DFT results

Task: estimate the r²SCAN result for TaCoB (Pnma).
Answer: ΔHf -0.6 eV atom⁻¹

Task: estimate the r²SCAN result for Y2ScCBi (P4/mmm).
Answer: ΔHf -0.7 eV atom⁻¹

Q: What does r²SCAN give for Ba2YBiO6 (C2/m)?
A: The ΔHf is -2.7 eV atom⁻¹.

In experiments on GeSe (Pnma), the formation enthalpy is -50.3 kJ/mol (298.15 K, fluorine combustion calorimetry).
Task: estimate the r2SCAN+rVV10 result for germanium(II) selenide (I4/m).
Answer: ΔHf -0.1 eV atom⁻¹

Q: What does r²SCAN give for CsK2TcO4 (I-42m)?
A: The ΔHf is -1.7 eV atom⁻¹.

Task: estimate the r²SCAN result for BaLaMg17 (R3m).
Answer: ΔHf -0.1 eV atom⁻¹

Task: estimate the r²SCAN result for Ra2MgReO6 (Fm-3m).
Answer: ΔHf -2.6 eV atom⁻¹

Task: estimate the r2SCAN+U result for NaNi(CO3)(SO4) (P21).
Answer: ΔHf -1.5 eV atom⁻¹